compound; system; theory; remark; result
MoH((CH3)3CN)2Cl adsorbed on Mo(110); -; rev-vdW-DF2; a ligand is bound by another atom than usual; "q_Bader(ads) -2.21 e; ΔΦ upon adsorption (1 adsorbate per 1.75 nm²) -1.00 eV; highest-frequency harmonic mode of the adsorbate 3009 cm^-1"
AlH3(N(CH3)3) adsorbed on Ir(111) precovered with 11.6 F per nm²; 1.03 nm² cell; rev-vdW-DF2; it may split as it lands; "q_Bader(ads) 1.83 e; ΔWF on adsorption -2.76 eV; highest-frequency harmonic mode of the adsorbate 3042 cm^-1"
atomic O adsorbed on Ru(0001) precovered with 3.9 C per nm²; 1.02 nm² cell; rev-vdW-DF2; "the layer rearranges into a higher form than its reference, and a lower one may exist; the search may have missed a lower arrangement of the layer"; "q_Bader(ads) -0.82 e; ΔWF on adsorption 0.15 eV; highest-frequency harmonic mode of the adsorbate 527 cm^-1"
cyclo[C(CH2)CCHCHCH] adsorbed on Al/Sc-terminated Al3Sc(111); -; rev-vdW-DF2; -; "q_Bader(ads) -2.00 e; ΔΦ upon adsorption (1 adsorbate per 1.16 nm²) -0.25 eV; highest-frequency harmonic mode of the adsorbate 3125 cm^-1"
AlMe3 adsorbed on α-cristobalite SiO2(101) with 4.9 F per nm²; coverage 0.61 per nm², intact; r²SCAN+rVV10; -; "total Bader charge summed over the adsorbate atoms, net of nuclear charge 0.04 e; shift in the local vacuum level above the surface upon adsorption 0.16 eV"
N2O/m-HfO2(-111), hydroxylated (terminal OH: 2.3 nm⁻², bridging OH: 2.3 nm⁻², H2O: 2.3 nm⁻²); undissociated, 0.76 molecules/nm²; r²SCAN+rVV10; -; "total Bader charge summed over the adsorbate atoms, net of nuclear charge -0.01 e; shift in the local vacuum level above the surface upon adsorption -0.18 eV"
RhH(CO) adsorbed on Rh(111); -; rev-vdW-DF2; -; "q_Bader(ads) -0.37 e; ΔΦ upon adsorption (1 adsorbate per 1.01 nm²) -0.11 eV; highest-frequency harmonic mode of the adsorbate 1553 cm^-1"
SiHMe3 adsorbed on bare NiSi(010), in the setting Pnma, whose b is the shortest axis; undissociated, 0.89 molecules/nm²; r²SCAN+rVV10; "the thin slab distorts; the surface is metastable, as it has a lower form"; "total Bader charge summed over the adsorbate atoms, net of nuclear charge 0.05 e; adsorbate-induced work-function shift, Δφ -0.73 eV"
Mo(C6H6)2 adsorbed on bare W(110); coverage 0.88 per nm², intact; r²SCAN+rVV10; partly dissociated, with a bond stretched by over 18%; "total Bader charge summed over the adsorbate atoms, net of nuclear charge -1.60 e; adsorbate-induced work-function shift, Δφ -1.68 eV"
CH2CHCH2 adsorbed on CoSi(100) exposing both Co and Si atoms; -; rev-vdW-DF2; -; "q_Bader(ads) -0.68 e; ΔΦ upon adsorption (1 adsorbate per 1.17 nm²) -0.30 eV; highest-frequency harmonic mode of the adsorbate 3109 cm^-1"
HfNCl adsorbed on HfN(100) exposing both Hf and N atoms; -; rev-vdW-DF2; -; "q_Bader(ads) -0.90 e; ΔΦ upon adsorption (1 adsorbate per 1.03 nm²) 0.97 eV; highest-frequency harmonic mode of the adsorbate 723 cm^-1"
InCl3 adsorbed on the clean C54 TiSi2(001) surface; undissociated, 0.64 molecules/nm²; r²SCAN+rVV10; "partly dissociated, with a bond stretched by over 18%; the thin slab distorts; the surface is metastable, as it has a lower form; at best metastable, as a reacted form is lower in r2SCAN+rVV10"; "total Bader charge summed over the adsorbate atoms, net of nuclear charge -1.01 e; adsorbate-induced work-function shift, Δφ 1.00 eV"
CH3C(C)CH2/Al3Ta(110) (Al-terminated); -; rev-vdW-DF2; -; "q_Bader(ads) -2.18 e; ΔΦ upon adsorption (1 adsorbate per 1.4 nm²) -0.07 eV; highest-frequency harmonic mode of the adsorbate 3013 cm^-1"
H2O adsorbed on GaN(0001), with three F for every four top Ga atoms; coverage 0.95 per nm², intact; r²SCAN+rVV10; "the slab has an unscreened polarization field; a bond of the surface opens"; "total Bader charge summed over the adsorbate atoms, net of nuclear charge 0.11 e; shift in the local vacuum level above the surface upon adsorption -0.05 eV"
AlCl3 on β-Si3N4(0001) with 6.0 Cl and 6.0 NH per nm²; undissociated, 0.67 molecules/nm²; r²SCAN+rVV10; -; "total Bader charge summed over the adsorbate atoms, net of nuclear charge 0.00 e; shift in the local vacuum level above the surface upon adsorption 0.65 eV"
Ir(C2H4)Cp adsorbed on Si-terminated IrSi(011) (axes b < a < c); -; rev-vdW-DF2; -; "q_Bader(ads) 0.01 e; ΔΦ upon adsorption (1 adsorbate per 1.57 nm²) -1.07 eV; highest-frequency harmonic mode of the adsorbate 3156 cm^-1"
TiI2 adsorbed at the Al-terminated γ-TiAl(110) surface; -; rev-vdW-DF2; -; "q_Bader(ads) -0.30 e; ΔΦ upon adsorption (1 adsorbate per 1.37 nm²) 0.18 eV; highest-frequency harmonic mode of the adsorbate 258 cm^-1"
atomic N adsorbed on Ru/Si-terminated CsCl-type RuSi(110); -; rev-vdW-DF2; -; "q_Bader(ads) -1.38 e; ΔΦ upon adsorption (1 adsorbate per 0.97 nm²) 0.07 eV; highest-frequency harmonic mode of the adsorbate 669 cm^-1"
HfCl4 adsorbed on fluorinated bixbyite In2O3(111), with 10.1 F per nm²; coverage 0.56 per nm², intact; r²SCAN+rVV10; "one of several forms of this termination; a bond of the surface opens"; "total Bader charge summed over the adsorbate atoms, net of nuclear charge 0.16 e; shift in the local vacuum level above the surface upon adsorption 0.56 eV"
TaNBr4 adsorbed on the nitrogen-terminated (10-11) face of epsilon-phase TaN; -; rev-vdW-DF2; some starts fell apart, so it may be short-lived; "q_Bader(ads) -1.57 e; ΔΦ upon adsorption (1 adsorbate per 1.12 nm²) 0.97 eV; highest-frequency harmonic mode of the adsorbate 757 cm^-1"
SiH3SiH2 adsorbed on Cu(111); -; rev-vdW-DF2; -; "q_Bader(ads) 0.07 e; ΔΦ upon adsorption (1 adsorbate per 0.9 nm²) -0.31 eV; highest-frequency harmonic mode of the adsorbate 2115 cm^-1"
CoCp(CO)2 adsorbed on hydroxylated α-Al2O3(0001), with 15.3 bridging OH per nm²; undissociated, 0.73 molecules/nm²; r²SCAN+rVV10; -; "total Bader charge summed over the adsorbate atoms, net of nuclear charge 0.01 e; shift in the local vacuum level above the surface upon adsorption -0.21 eV"
NH2 adsorbed on bare Ti(0001); coverage 0.84 per nm², intact; r²SCAN+rVV10; "the slab's magnetism is unchecked; the slab's magnetism is probably much exaggerated; at best metastable, as a reacted form is lower in r2SCAN+rVV10; some Bader basins are ill defined"; total Bader charge summed over the adsorbate atoms, net of nuclear charge -0.73 e
Al(CH2CHCH2)(N(CH3)2) adsorbed on Al/Ni-terminated NiAl(110); -; rev-vdW-DF2; -; "q_Bader(ads) 0.25 e; ΔΦ upon adsorption (1 adsorbate per 0.94 nm²) -0.93 eV; highest-frequency harmonic mode of the adsorbate 3122 cm^-1"